Calculated properties

Sb<sub>6</sub>MoO<sub>12</sub> (R-3, #148); DFT (r2SCAN); shear modulus (Hill average) 13.40 GPa; Young's modulus (Hill average) 33.67 GPa; elastic constant C11 34.07 GPa; elastic constant C12 13.68 GPa; elastic constant C13 8.11 GPa
NbMn<sub>8</sub>Fe<sub>3</sub> (P3m1, #156); SevenNet-l3i5 (machine-learned potential); shear modulus (Hill average) 85.73 GPa; Young's modulus (Hill average) 229.7 GPa; elastic constant C11 381.2 GPa; elastic constant C12 201.9 GPa; elastic constant C13 160.1 GPa; elastic constant C33 349.3 GPa
PbZrN<sub>2</sub> (R-3m, #166), on the lattice of CaZrN2; DFT (r2SCAN); shear modulus (Hill average) 124.7 GPa; Young's modulus (Hill average) 321.4 GPa; elastic constant C11 409.0 GPa; elastic constant C12 140.1 GPa; elastic constant C13 191.4 GPa
Y<sub>4</sub>PAsSb<sub>2</sub> (P2/m, #10); PET-OMAD-S (machine-learned potential); shear modulus (Hill average) 42.52 GPa; Young's modulus (Hill average) 106.8 GPa; Poisson's ratio (Hill average) 0.256; longitudinal speed of sound in a polycrystal 4.763 km/s; transverse speed of sound in a polycrystal 2.726 km/s; elastic Debye temperature 306.0 K
Mg<sub>2</sub>AlTaO<sub>6</sub> (R3, #146), on the lattice of Mg2ScTaO6; DFT (r2SCAN); shear modulus (Hill average) 65.70 GPa; Young's modulus (Hill average) 166.6 GPa; elastic constant C11 262.4 GPa; elastic constant C12 81.75 GPa; elastic constant C13 38.47 GPa
LiScZr<sub>2</sub>O<sub>6</sub> (R3, #146); SevenNet-0+D3(BJ) (machine-learned potential); shear modulus (Hill average) 62.85 GPa; Young's modulus (Hill average) 161.2 GPa; elastic constant C11 217.3 GPa; elastic constant C12 95.64 GPa; elastic constant C13 78.26 GPa; elastic constant C33 181.2 GPa
Rb<sub>2</sub>CaCl<sub>2</sub>Br<sub>2</sub> (I4/mmm, #139); DFT (r2SCAN); shear modulus (Hill average) 9.33 GPa; Young's modulus (Hill average) 24.12 GPa; elastic constant C11 46.81 GPa; elastic constant C12 7.18 GPa; elastic constant C13 8.21 GPa
Ba<sub>2</sub>MgSe<sub>2</sub>F<sub>2</sub> (P-4m2, #115); DFT (PBEsol); shear modulus (Hill average) 25.37 GPa; Young's modulus (Hill average) 64.97 GPa; elastic constant C11 93.37 GPa; elastic constant C12 23.30 GPa; elastic constant C13 37.11 GPa
MgAg<sub>6</sub>Al (P4/mmm, #123); SevenNet-l3i5 (machine-learned potential); shear modulus (Hill average) 17.43 GPa; Young's modulus (Hill average) 49.04 GPa; elastic constant C11 116.1 GPa; elastic constant C12 68.22 GPa; elastic constant C13 78.86 GPa; elastic constant C33 102.9 GPa
Hf<sub>3</sub>Ru<sub>4</sub>Ge<sub>4</sub> (Immm, #71); PET-OMat-S (machine-learned potential); shear modulus (Hill average) 58.72 GPa; Young's modulus (Hill average) 158.8 GPa; Poisson's ratio (Hill average) 0.352; longitudinal speed of sound in a polycrystal 4.787 km/s; transverse speed of sound in a polycrystal 2.288 km/s; elastic Debye temperature 300.6 K
LiGaGeSe<sub>4</sub> (I-4, #82); MACE-MPA-0 (machine-learned potential); shear modulus (Hill average) 14.18 GPa; Young's modulus (Hill average) 35.72 GPa; elastic constant C11 38.45 GPa; elastic constant C12 10.27 GPa; elastic constant C13 23.28 GPa; elastic constant C33 36.59 GPa
KInSe<sub>2</sub> (R-3m, #166), on the lattice of AgInSe2; SevenNet-l3i5 (machine-learned potential); shear modulus (Hill average) 23.52 GPa; Young's modulus (Hill average) 64.93 GPa; elastic constant C11 118.9 GPa; elastic constant C12 75.66 GPa; elastic constant C13 80.91 GPa; elastic constant C33 103.6 GPa
Mo<sub>3</sub>Al<sub>4</sub> (I4/mmm, #139); PET-OMAD-S (machine-learned potential); shear modulus (Hill average) 43.80 GPa; Young's modulus (Hill average) 120.2 GPa; elastic constant C11 179.4 GPa; elastic constant C12 172.4 GPa; elastic constant C13 123.0 GPa; elastic constant C33 215.1 GPa
TiWCSi (R3m, #160); MACE-MPA-0 (machine-learned potential); shear modulus (Hill average) 76.49 GPa; Young's modulus (Hill average) 201.9 GPa; elastic constant C11 330.6 GPa; elastic constant C12 147.6 GPa; elastic constant C13 119.4 GPa; elastic constant C33 263.7 GPa
ScRhH<sub>6</sub> (R-3m, #166); DFT (r2SCAN); shear modulus (Hill average) 39.94 GPa; Young's modulus (Hill average) 104.6 GPa; elastic constant C11 171.4 GPa; elastic constant C12 51.43 GPa; elastic constant C13 54.94 GPa
Mn<sub>2</sub>CoPb (F-43m, #216), on the lattice of Mn2CoGe; PET-OMat-S (machine-learned potential); shear modulus (Hill average) 102.5 GPa; Young's modulus (Hill average) 284.6 GPa; elastic constant C11 486.9 GPa; elastic constant C12 392.4 GPa; elastic constant C44 171.1 GPa; Poisson's ratio (Hill average) 0.388
CrAs<sub>2</sub> (P-6m2, #187); DFT-LDA; shear modulus (Hill average) 57.26 GPa; Young's modulus (Hill average) 147.9 GPa; elastic constant C11 157.2 GPa; elastic constant C12 81.80 GPa; elastic constant C13 72.95 GPa; elastic constant C33 347.1 GPa
BaTiP<sub>2</sub> (Cmcm, #63); MACE-MPA-0+D3(BJ) (machine-learned potential); shear modulus (Hill average) 9.37 GPa; Young's modulus (Hill average) 26.66 GPa; Poisson's ratio (Hill average) 0.422; longitudinal speed of sound in a polycrystal 3.946 km/s; transverse speed of sound in a polycrystal 1.446 km/s; elastic Debye temperature 172.2 K
Ba2MgF6 (I4/mmm); DFT (PBEsol); shear modulus (Hill average) 34.12 GPa; Young's modulus (Hill average) 87.06 GPa; elastic constant C11 132.3 GPa; elastic constant C12 33.18 GPa; elastic constant C13 44.36 GPa
TaCr<sub>2</sub>CN<sub>2</sub> (P3m1, #156); PET-OMat-S (machine-learned potential); shear modulus (Hill average) 203.9 GPa; Young's modulus (Hill average) 504.2 GPa; elastic constant C11 563.4 GPa; elastic constant C12 166.9 GPa; elastic constant C13 155.2 GPa; elastic constant C33 819.6 GPa
TiFe6Ge6 (Immm); MACE-MPA-0 (machine-learned potential); shear modulus (Hill average) 87.96 GPa; Young's modulus (Hill average) 220.1 GPa; Poisson's ratio (Hill average) 0.251; longitudinal speed of sound in a polycrystal 5.846 km/s; transverse speed of sound in a polycrystal 3.369 km/s; elastic Debye temperature 467.8 K
Hf3NbCN3 (Amm2); PET-OMat-S (machine-learned potential); shear modulus (Hill average) 146.3 GPa; Young's modulus (Hill average) 368.0 GPa; Poisson's ratio (Hill average) 0.258; longitudinal speed of sound in a polycrystal 6.094 km/s; transverse speed of sound in a polycrystal 3.480 km/s; elastic Debye temperature 506.8 K
Sr<sub>2</sub>CoZnO<sub>2</sub>S<sub>2</sub> (P3m1, #156); MACE-MPA-0 (machine-learned potential); shear modulus (Hill average) 27.62 GPa; Young's modulus (Hill average) 71.32 GPa; elastic constant C11 91.87 GPa; elastic constant C12 39.25 GPa; elastic constant C13 38.01 GPa; elastic constant C33 97.90 GPa
Ta<sub>3</sub>NbW<sub>2</sub>Ru<sub>2</sub> (Pmm2, #25); MACE-MPA-0 (machine-learned potential); shear modulus (Hill average) 111.7 GPa; Young's modulus (Hill average) 295.9 GPa; Poisson's ratio (Hill average) 0.325; longitudinal speed of sound in a polycrystal 5.342 km/s; transverse speed of sound in a polycrystal 2.719 km/s; elastic Debye temperature 355.8 K
ZnRhCl<sub>6</sub> (R-3, #148); SevenNet-l3i5 (machine-learned potential); shear modulus (Hill average) 14.21 GPa; Young's modulus (Hill average) 37.07 GPa; elastic constant C11 49.12 GPa; elastic constant C12 20.20 GPa; elastic constant C13 21.01 GPa; elastic constant C33 63.08 GPa
Ag2ZnGeS2Se2 (Fmm2); DFT (PBEsol); shear modulus (Hill average) 19.31 GPa; Young's modulus (Hill average) 52.64 GPa; Poisson's ratio (Hill average) 0.363; longitudinal speed of sound in a polycrystal 4.112 km/s; transverse speed of sound in a polycrystal 1.906 km/s; elastic Debye temperature 226.4 K
Mg<sub>3</sub>VO<sub>4</sub> (Cmmm, #65); SevenNet-0 (machine-learned potential); shear modulus (Hill average) 48.00 GPa; Young's modulus (Hill average) 126.6 GPa; Poisson's ratio (Hill average) 0.319; longitudinal speed of sound in a polycrystal 6.777 km/s; transverse speed of sound in a polycrystal 3.492 km/s; elastic Debye temperature 542.0 K
NpPSe (P4/nmm, #129); PET-OMat-S (machine-learned potential); shear modulus (Hill average) 41.19 GPa; Young's modulus (Hill average) 104.0 GPa; elastic constant C11 142.6 GPa; elastic constant C12 60.91 GPa; elastic constant C13 51.92 GPa; elastic constant C33 77.71 GPa
BeHgCuTe<sub>3</sub> (Imm2, #44); PET-OMat-S (machine-learned potential); shear modulus (Hill average) 16.21 GPa; Young's modulus (Hill average) 43.52 GPa; Poisson's ratio (Hill average) 0.343; longitudinal speed of sound in a polycrystal 3.208 km/s; transverse speed of sound in a polycrystal 1.570 km/s; elastic Debye temperature 173.7 K
CaBi<sub>2</sub>HfO<sub>6</sub> (R3, #146); DFT (PBEsol); shear modulus (Hill average) 34.63 GPa; Young's modulus (Hill average) 92.97 GPa; elastic constant C11 176.1 GPa; elastic constant C12 119.0 GPa; elastic constant C13 58.04 GPa
Cd3Zn4Te7 (Cm); SevenNet-l3i5 (machine-learned potential); shear modulus (Hill average) 15.80 GPa; Young's modulus (Hill average) 41.84 GPa; Poisson's ratio (Hill average) 0.324; longitudinal speed of sound in a polycrystal 3.332 km/s; transverse speed of sound in a polycrystal 1.700 km/s; elastic Debye temperature 177.9 K
TiGeO4 (I41/amd); PET-OMat-S+D3(BJ) (machine-learned potential); shear modulus (Hill average) 70.17 GPa; Young's modulus (Hill average) 189.3 GPa; elastic constant C11 325.1 GPa; elastic constant C12 135.6 GPa; elastic constant C13 151.0 GPa; elastic constant C33 360.1 GPa